{"compound": "p(2×2) asymmetric-dimer reconstruction of clean Si(100)", "system": "N atom (in C12H29N3Ta; bonded to 2 C and Ta; one of 2 alike) of reacted Ta(NtBu)(NEt2)3 (split into C12H29N3Ta (on Si) and C4H10N (on Si)), coverage 0.42 × 10¹⁴ cm⁻²", "method": "PBEsol ΔSCF on r²SCAN+rVV10 geometries", "remark": "not checked against measurements; other products may be lower", "N 1s core-level shift relative to N bonded to 2 C and Ta in gas-phase Ta(NtBu)(NEt2)3 [eV]": 0.73}
{"compound": "the reaction SiH3Cl* → SiH2Cl* + H* on Si-terminated IrSi(011) (axes b < a < c) precovered with 19.1 Ir per nm²", "system": "1.57 nm² cell", "method": "optB88-vdW//rev-vdW-DF2", "remark": "not checked against measurements; it may split as it lands; an adsorbed state may be short-lived", "ΔE_r (each adsorbed species calculated separately) [eV]": -1.94}
{"compound": "Ni(acac)2 adsorbed on Ni/Si-terminated NiSi(111) precovered with 2.6 N(CH3)2 per nm²", "system": "1.54 nm² cell, acac: acetylacetonate", "method": "rev-vdW-DF2", "remark": "the layer rearranges into a higher form than its reference, and a lower one may exist; an adsorbed state may be short-lived", "net charge of the adsorbed species by Bader analysis [e]": -1.71, "work function shift upon adsorption [eV]": -0.45, "highest harmonic wavenumber of the adsorbate [cm^-1]": 3097}
{"compound": "amorphous gallium zinc oxide with an atomic Ga:Zn ratio of 2:1", "system": "O atom (bonded to 2 Ga and 1 Zn at 1.83 to 2.12 Å), defect-free, melt-quenched sample 6", "method": "r2SCAN", "remark": "such values missed their lab check; a learned potential made the glass", "¹⁷O C_Q [MHz]": 4.01, "EFG asymmetry parameter η": 0.85}
{"compound": "amorphous In-Ga-Zn oxide (In:Ga:Zn = 1:1:2)", "system": "Zn atom (neighbours O at 1.85, 1.87 and 1.96 Å; nearest metal Zn at 2.94 Å; 2.37 Å from the defect) at an O vacancy (charge +2; the missing O was bonded to 4 Zn; nearest metals Zn at 1.9 Å, Zn at 2.2 Å, Zn at 2.4 Å, Zn at 2.7 Å and Zn at 2.9 Å)", "method": "r2SCAN", "remark": "such values missed their lab check; a learned potential made the glass", "⁶⁷Zn C_Q [MHz]": 51.6, "EFG asymmetry parameter η": 0.46}
{"compound": "hydroxylated (001) face of monoclinic-phase HfO2 bearing 7.6 bridging OH groups per square nanometer", "system": "N atom (in C8H25N4Sn; bonded to H, 2 C and Sn; donating an H bond to O) of reacted Sn(NMe2)4 (turned into C8H25N4Sn (with H from the slab, on Hf and O)), coverage 0.95 × 10¹⁴ cm⁻²", "method": "PBEsol ΔSCF on r²SCAN+rVV10 geometries", "remark": "not checked against measurements; other products may be lower", "N 1s core-electron binding energy shift (ΔCEBE) relative to N attached to 2 C and one Sn in gaseous Sn(N(CH3)2)4 [eV]": 1.36}
{"compound": "reaction 1/2 [Cu(Me-amd)]2(g) + HCOOH(g) → Cu(s) + HMe-amd(g) + CO2(g) + 1/2 H2(g)", "system": "HMe-amd: N,N'-dimethylacetamidine, Me-amd: N,N'-dimethylacetamidinate", "method": "r²SCAN+rVV10//rev-vdW-DF2", "remark": "this method missed its lab check, putting depositions too far uphill", "ΔE_elec of reaction [eV]": -0.81, "ΔG_rxn (200 °C, each gas at 1 bar) [eV]": -1.58, "ΔG_rxn (300 °C, each gas at 1 bar) [eV]": -1.73, "ΔG_rxn (400 °C, each gas at 1 bar) [eV]": -1.87}
{"compound": "interstitial N near the interface of SiO2 on Si3N4", "system": "1.2 Å into the amorphous SiO2 from interface 1, bonded to 1 N at charge +3, bonded to 3 Si at charge -3", "method": "HSE06", "remark": "one site in one model; includes a wider rearrangement of the stack; the defect moves or rebonds away from this site; its depth differs with its charge; this method missed its lab check", "disproportionation energy U_eff for 2 D^q → D^(q+1) + D^(q−1), q = -1 [eV]": 2.19}
{"compound": "aqueous cleavage of the Ge-O bond of Ge(GeH3)3-OGeH3 (a cluster model of germanium's native oxide) by H2O2 (keeping its O-O bond)", "system": "explicit solvation by 3 extra waters, 1 molar etchant, direct channel, not via an adduct", "method": "ωB97M-V/C-PCM//B3LYP-D4", "remark": "this method missed its lab check", "relative Gibbs energy of the pre-reactive complex (25 °C, separated reactants as zero) [kJ/mol]": 28.9, "product-complex free energy at 25 °C, referenced to the free reactants [kJ/mol]": 31.3}
{"compound": "PtSi", "space_group": "Pnma", "system": "MnP-type structure, axes b < a < c, in shear on (101) along [010], other stresses relaxed", "method": "PBEsol", "remark": "in r2SCAN the structure is unstable, or nearly so, even before it's strained", "true shear stress τ at γ = 1.4% [GPa]": 1.00, "true shear stress τ at γ = 3.5% [GPa]": 2.47, "true shear stress τ at γ = 7% [GPa]": 4.67, "true shear stress τ at γ = 10.5% [GPa]": 6.42, "true shear stress τ at γ = 14% [GPa]": 7.53, "true shear stress τ at γ = 15.8% [GPa]": 7.81}
{"compound": "In-Ga-Zn oxide (amorphous, 1:3:6 metal atomic ratio)", "system": "O atom (bonded to 2 Ga and 1 Zn; 2.88 Å from the defect) at an O vacancy holding one H (charge +1; as H on metal; the missing O was bonded to 1 Ga and 3 Zn; nearest metals Zn at 1.6 Å, Ga at 2.3 Å, Zn at 2.5 Å, Ga at 3.0 Å and Zn at 3.2 Å)", "method": "HSE06 on r²SCAN geometries", "remark": "such values missed their lab check; a learned potential made the glass", "¹⁷O C_Q [MHz]": 3.42}
{"compound": "tetragonal strontium titanium trioxide", "system": "Os atom occupying a Ti lattice site, charge +1, spin 3/2, about C1 symmetry, nucleus: Os with 6 O at 1.93 to 1.96 Å, part of the defect and with the most spin", "method": "r²SCAN on HSE06 geometries", "remark": "transition-metal guests' couplings missed their lab check; some of the distortion may be the host's own; the orbital term is left out, and may be large; the isotropic part lacks core polarization; in a test radical the isotropic part was over 25% off the all-electron value", "b(¹⁸⁹Os) (with A∥ = a + 2b) [MHz]": 0.13}
{"compound": "amorphous In-Ga oxide (In:Ga = 1:5)", "system": "O atom (bonded to 1 In and 2 Ga; 2.94 Å from the defect) at an O vacancy holding one H (charge -1; as H on metal; the missing O was bonded to 1 In and 2 Ga; nearest metals Ga at 1.6 Å, In at 1.7 Å, Ga at 2.2 Å, Ga at 3.3 Å and In at 3.4 Å)", "method": "HSE06 on r²SCAN geometries", "remark": "such values missed their lab check; a learned potential made the glass; metals trap two of the electrons, and in HSE06 such forms are almost never as stable as charge +1; includes a lasting rearrangement of the glass", "¹⁷O C_Q [MHz]": 4.87}
{"compound": "In-Ga-Zn oxide (amorphous, 3:1:1 metal atomic ratio)", "system": "O atom (bonded to 1 In and 2 Ga; 2.57 Å from the defect) at interstitial H (charge -1; as a hydroxyl; nearest metals Ga at 2.5 Å, In at 2.6 Å, In at 2.7 Å, Zn at 2.8 Å and In at 2.8 Å)", "method": "HSE06 on r²SCAN geometries", "remark": "such values missed their lab check; a learned potential made the glass; it may ionize in a larger cell; metals trap two of the electrons, and in HSE06 such forms are almost never as stable as charge +1", "¹⁷O C_Q [MHz]": 4.87}
{"compound": "gaseous isocyanic acid (HNCO)", "system": "N atom (bonded to H and C), isolated gas-phase molecule", "method": "all-electron r²SCAN ΔSCF on r²SCAN+rVV10 geometries", "N 1s binding energy shift relative to N bonded to 3 H in gas-phase NH3 [eV]": 0.89}
{"compound": "clean (111) surface of gold", "system": "band of the rock of CH3 bonded to N (the highest in wavenumber of 4 such; one mode per cell) at the reacting site after the step SiMe3(NMe2) → SiMe3* + NMe2*, 1.2 nm² per periodic cell", "method": "PBEsol", "remark": "not checked against measurements; the real surface's full reconstruction is left out; the product may have lower forms", "out-of-plane IR intensity per cell [km/mol]": 0.3}
{"compound": "gaseous SiH2I", "system": "name: iodosilyl radical", "method": "G0W0@ωB97X-D3(BJ)//ωB97X-D3(BJ)", "remark": "not checked against measurements", "E_B of occupied level 1 (numbered from the HOMO, degenerate levels grouped) [eV]": 8.7, "E_B of occupied level 2 (numbered from the HOMO, degenerate levels grouped) [eV]": 10.1, "E_B of occupied level 3 (numbered from the HOMO, degenerate levels grouped) [eV]": 10.3, "E_B of occupied level 4 (numbered from the HOMO, degenerate levels grouped) [eV]": 10.8, "E_B of occupied level 5 (numbered from the HOMO, degenerate levels grouped) [eV]": 12.0, "E_B of occupied level 6 (numbered from the HOMO, degenerate levels grouped) [eV]": 12.3}
{"compound": "the aqueous oxidation of the Si-H bond of SiH3-H by H2O2 with HF", "system": "3 further explicit waters, etchant at 1 mol/L, its parts already together, one-step oxidation", "method": "DLPNO-CCSD(T)/CBS//B3LYP-D4 plus ωB97M-V/SMD solvation", "remark": "this method missed its lab check; the change with temperature is unreliable", "log10 of the per-bond transition state theory rate in s⁻¹ at 80 °C with 1 M preformed etchant complex": -9.3}
{"compound": "HfO2 (polar orthorhombic Pca2₁) doped with Y on 6.25% of the cation sublattice and charge-balanced by vacancies on 1.56% of O sites", "system": "(111) film, +3% biaxial strain, Hf30Y2O63 SQS cell, homogeneous polarization switching via the tetragonal phase", "method": "PBEsol", "remark": "the same calculation in r2SCAN+rVV10 missed its lab check; the tetragonal structure is no minimum here, so the path may pass by others; real films switch at far lower fields", "homogeneous-switching coercive field from the path's steepest slope, forward [MV/cm]": 14.6, "intrinsic coercive field for backward switching, from the steepest slope of the energy path [MV/cm]": 4.6}
{"compound": "hydroxylated wurtzite ZnO(0001) with a bridging OH density of 5.6 × 10¹⁴ cm⁻²", "system": "surface O atom (bonded to H and Zn, and to Ga of the adsorbate; donating an H bond to O; 0.6 Å above the adsorbate-free surface's top heavy atom; one of 2 alike) beside reacted GaEt3 (split into C4H10Ga (on O) and C2H5 (on Zn)), coverage 0.92 × 10¹⁴ cm⁻²", "method": "HSE06 ΔSCF on r²SCAN+rVV10 geometries", "remark": "its lab check passed, but had no case like this; the slab has an unscreened polarization field; the slab's own field lowers the top's lines by roughly 0.2 eV against the substrate's; other products may be lower", "binding energy E_b of the oxygen 1s level with respect to the vacuum level of the surface without adsorbates (calibrated to one measured line) [eV]": 534.41, "O 1s BE shift from the substrate signal [eV]": 1.30}
{"compound": "Al3Ni2", "space_group": "P-3m1, trigonal", "system": "free-standing (11-20) nanofilm (thickness 0.2 nm), conduction along [0001] at 300 K, thickness of 1 atomic plane", "method": "r2SCAN", "remark": "not checked against measurements", "ballistic Landauer conductance per unit width at μ − E_F = -0.2 eV [G₀/nm]": 2.99, "ballistic Landauer conductance per unit width at μ − E_F = -0.1 eV [G₀/nm]": 3.59, "ballistic Landauer conductance per unit width at μ − E_F = +0.1 eV [G₀/nm]": 3.05, "ballistic Landauer conductance per unit width at μ − E_F = +0.2 eV [G₀/nm]": 3.26}
{"compound": "alpha-aluminum(III) oxide", "system": "Ga atom occupying an Al lattice site neighboring a Ge atom occupying an Al lattice site, charge 0, spin 1/2, about C3 symmetry, nucleus: Al with 6 O at 1.84 to 1.98 Å, 3.59 Å from the atom with the most spin, mean of 3 alike", "method": "r²SCAN on HSE06 geometries", "remark": "this charge is never the stable one", "aluminum-27 nuclear quadrupole coupling eQV_zz/h [MHz]": 2.26, "Voronoi spin population of the atom [electrons]": 0.002}
{"compound": "gas-phase abstraction TiCpCl3 + GeH3 → TiCpCl2 + GeH3Cl", "method": "transition-state theory with Eckart tunneling on PBE0-D3(BJ)//ωB97X-D3(BJ)", "remark": "not checked against measurements", "base-10 logarithm of the limiting high-pressure rate constant k_∞ in cm³ molecule⁻¹ s⁻¹ at 100 °C": -13.4, "base-10 logarithm of the limiting high-pressure rate constant k_∞ in cm³ molecule⁻¹ s⁻¹ at 200 °C": -13.6, "base-10 logarithm of the limiting high-pressure rate constant k_∞ in cm³ molecule⁻¹ s⁻¹ at 300 °C": -13.7, "base-10 logarithm of the limiting high-pressure rate constant k_∞ in cm³ molecule⁻¹ s⁻¹ at 400 °C": -13.7}
{"compound": "hydroxylated α-cristobalite SiO2(101) (single silanols, 4.9 OH/nm²)", "system": "band of the rock of CH3 bonded to Al (the higher in wavenumber of 2 such; 3 modes per cell) at the reacting site after the step O-SiMe3* + [AlMe2(OiPr)]2 → O-Al2Me3(OiPr)2* + SiMe4 (earlier: SiMe3(NMe2) binds at O-H and loses NMe2 as HNMe2), 1.6 nm² per periodic cell", "method": "r²SCAN+rVV10", "remark": "such values missed their lab check in r2SCAN+rVV10; the product may have lower forms; less sure, as it couples to atoms that were held", "harmonic wavenumber of the lowest mode in the band [cm^-1]": 717, "max. harmonic freq. in the band [cm^-1]": 751, "harmonic vibrational frequency for an electric field normal to the surface [cm^-1]": 747, "ω_harm (E ∥ surface) [cm^-1]": 730}
{"compound": "H-free amorphous silicon oxycarbide with 9 at.% C (Si42C10O64 model)", "system": "reaction Si-O + CH3OH → Si-OCH3 + H-O of one molecule with one Si-O bond, one scissile bond of 1.67 Å selected for a low-lying transition state, with 4 O around the target Si and 2 Si around the leaving O, whose other bond is at 158° to it", "method": "transition-state theory on r²SCAN+rVV10", "remark": "not checked against measurements; the glass is a bond-switching model; other bonds change too; no tunnelling or back reaction", "log10 of the number of reactions per bond per second at 400 °C when equilibrated with the gas at 1 bar": 7.8, "log10 of the number of reactions per bond per second at 900 °C when equilibrated with the gas at 1 bar": 6.6}
{"compound": "amorphous In-Zn oxide (In:Zn = 5:1)", "system": "In atom (bonded to 6 O; 2.34 Å from the defect) at an O vacancy (charge +2; the missing O was bonded to 4 In; nearest metals In at 2.3 Å, In at 2.7 Å, In at 2.7 Å, In at 2.8 Å and In at 3.4 Å)", "method": "HSE06 on r²SCAN geometries", "remark": "such values missed their lab check, which had only other elements; a learned potential made the glass", "indium-115 quadrupolar coupling C_Q [MHz]": 174}
{"compound": "TiN(111)/o-Hf0.5Zr0.5O2/TiN(111) capacitor", "system": "Ti vacancy (in the electrode's outer plane that the polarization points towards; nearest its centre are Zr at 0.2 Å, N at 2.1 Å and N at 2.2 Å) in a stack", "method": "PBEsol on r²SCAN geometries", "remark": "atoms' shifts narrowly missed their lab check; one small model of the interface; atoms move off their sites; the stack's own moments are left out", "change in initial-state Zr 3d binding energy caused by the defect at one atom 0.2 Å from its centre [eV]": -1.80, "change in initial-state N 1s binding energy caused by the defect at one atom 2.1 Å from its centre [eV]": -0.09, "change in initial-state N 1s binding energy caused by the defect at one atom 2.2 Å from its centre [eV]": -0.06, "change in initial-state N 1s binding energy caused by the defect at one atom 2.4 Å from its centre [eV]": -0.58, "change in initial-state O 1s binding energy caused by the defect at one atom 2.4 Å from its centre [eV]": -0.08, "initial-state Ti 2p CLS due to the defect, average of 2 atoms at r = 2.9 Å from the defect center, the 3rd highest of 3 sets at that distance [eV]": -0.29}
{"compound": "amorphous HfO2 sandwiched between TaN(001) electrodes with 4.8 additional O atoms/nm²", "system": "interstitial O (1.9 Å into the amorphous HfO2 from the electrode's outer plane; nearest its centre are O at 0.0 Å, Ta at 2.0 Å and Hf at 2.1 Å) in a stack", "method": "PBEsol on r²SCAN geometries", "remark": "atoms' shifts narrowly missed their lab check; one small model of the interface; the stack has a lower, rebuilt form; includes a wider rearrangement of the stack", "change in initial-state Ta 4f binding energy caused by the defect at one atom 2.0 Å from its centre [eV]": -0.12, "initial-state Hf 4f BE shift due to the defect for the atom with the lower of 2 distinct values 2.1 Å from its center [eV]": -0.13, "initial-state Hf 4f BE shift due to the defect for the atom with the higher of 2 distinct values 2.1 Å from its center [eV]": 0.02, "change in initial-state O 1s binding energy caused by the defect at one atom 2.2 Å from its centre [eV]": -0.25, "change in initial-state O 1s binding energy caused by the defect at one atom 2.4 Å from its centre [eV]": 0.17, "change in initial-state N 1s binding energy caused by the defect at one atom 2.5 Å from its centre [eV]": -0.45}
{"compound": "the gas-phase ligand exchange WH(O)Cl3 + SiH4 → WH2(O)Cl2 + SiH3Cl", "method": "transition-state theory with Eckart tunneling on CCSD(T)//ωB97X-D3(BJ) (ωB97X-V for some structures)", "remark": "not checked against measurements; part of the path wasn't followed, so the barrier may be higher; its basis overbinds saddles with such heavy atoms, so the barrier is probably too low", "base-10 logarithm of the limiting high-pressure rate constant k_∞ in cm³ molecule⁻¹ s⁻¹ at 100 °C": -23.5, "base-10 logarithm of the limiting high-pressure rate constant k_∞ in cm³ molecule⁻¹ s⁻¹ at 200 °C": -21.4, "base-10 logarithm of the limiting high-pressure rate constant k_∞ in cm³ molecule⁻¹ s⁻¹ at 300 °C": -20.1, "base-10 logarithm of the limiting high-pressure rate constant k_∞ in cm³ molecule⁻¹ s⁻¹ at 400 °C": -19.1}
{"compound": "ruthenium monoaluminide (RuAl)", "space_group": "Pm-3m, cubic", "system": "Hf randomly substituted for Al, 2.8 defects per 100 lattice sites, i.e. 6% of the Al sublattice", "method": "PBEsol", "d_min(Hf–Hf) [angstrom]": 3.11, "minimum interatomic distance r_min for Hf-Al pairs [angstrom]": 2.92, "minimum interatomic distance r_min for Hf-Ru pairs [angstrom]": 2.60, "d_min(Al–Al) [angstrom]": 2.92, "minimum interatomic distance r_min for Al-Ru pairs [angstrom]": 2.52, "d_min(Ru–Ru) [angstrom]": 2.87}
{"compound": "β-Si3N4(0001) with surface densities of 6.0 nm⁻² for NH2 and 6.0 nm⁻² for NH", "system": "band of the scissor of NH2 bonded to Hf and Si (mixed with the scissor of NH2 bonded to Hf; 3 modes per cell) at the reacting site after the step N-HfCl2(NH2)* + NH3 → N-HfCl(NH2)2* + HCl (earlier: HfCl4 binds at N-H and loses Cl as HCl, then NH3 replaces the grafted group's Cl with NH2, releasing HCl), 1.5 nm² per periodic cell", "method": "PBEsol", "remark": "not checked against measurements; the product may have lower forms", "out-of-plane IR intensity per cell [km/mol]": 26}
{"compound": "loss of one H atom from adsorbed CH3CHCH2 to the surface, forming CH3CCH2* and H*, on Al-terminated NiAl(100)", "method": "optB88-vdW//rev-vdW-DF2", "remark": "the same calculation in rev-vdW-DF2 missed its lab check", "E_a from the adsorbed reactant [eV]": 1.15, "E_TS − E(gas-phase reactant) [eV]": -0.62}